formula	space group	functional	result
zirconium tetrafluoride (ZrF4)	P2_1/c, monoclinic	r2SCAN0	calculated energy gap 9.18 eV
Nb2Tl5S4Cl9	Immm, orthorhombic	PBE	atomic volume 28.2 A^3/atom
lutetium oxyselenide (Lu2O2Se)	P6_3/mmc, hexagonal	r2SCAN	mass per unit volume 9.44 g/cm³; signed distance to the hull of all other phases (positive above) -79 meV atom⁻¹; cohesive energy (E_coh) 6.73 eV/atom
NiKO2	P3_121, trigonal	r2SCAN+U	magnetization M 0.00 μB/atom
FeNaK3Cl6	C2, monoclinic	r2SCAN+U+rVV10	maximum magnetic moment on an individual atom 3.50 Bohr magnetons; μ0M 0.00 T; energy of the lowest non-ferromagnetic order relative to the ferromagnetic state -10 meV per magnetic atom
Ga2MnKAs	P4/nmm, tetragonal	r2SCAN	mass per unit volume 4.77 g/cm³; signed distance to the hull of all other phases (positive above) 43 meV atom⁻¹; cohesive energy (E_coh) 2.92 eV/atom; total DOS at the Fermi energy 0.15 per eV per atom
TlCaBr3	Pnma	r2SCAN+rVV10	magnetization M 0.00 μB/atom
AgCu3S5	R3m	r2SCAN+rVV10	ΔEf -0.18 eV/atom
Be3CrSc2	R-3m, rhombohedral	r2SCAN	magnetization M 0.00 μB/atom
AgRb2Sb	Cmcm, orthorhombic	r2SCAN+rVV10	magnetization M 0.00 μB/atom
lithium hexafluorozirconate (Li2ZrF6)	C2/c, monoclinic	DD-r2SCANH with spin-orbit coupling	minimum direct energy gap less the fundamental gap with the dielectric-dependent hybrid DD-r²SCANH 0.00 eV
MgNa2SiO4	Pc, monoclinic	DD-r2SCANH	calculated energy gap 8.18 eV
cubic GaKRb2F6	-	HSE06	ΔEf -2.93 eV/atom
Mg2NbN3	P-1	r2SCAN	mass per unit volume 4.85 g/cm³; cohesive energy (E_coh) 5.26 eV/atom
GaZn2CuTe4	I-42m, tetragonal	r2SCAN	electronic contribution to the dielectric constant from r2SCAN 9.40
ScCaCsTe3	Cmcm, orthorhombic	PBE	ΔEf -1.33 eV/atom